Simulation summary

* monoclinic Na2CaSnO4 [C2/m]: GGA-PBEsol lattice parameter a 11.13 Å, lattice parameter b 3.257 Å, c 5.725 Å, ρ_calc 4.370 g cm⁻³, average nearest-neighbor distance ⟨d_NN⟩ 2.197 Å, β (conventional cell) 100.3 degrees
* monoclinic HfSn3O8 [P2]: GGA-PBE lowest Γ-point phonon frequency excluding acoustic modes (imaginary reported as negative) 119.1 cm-1, average high-frequency dielectric constant 4.685, zero-frequency electronic refractive index (directional average) 2.164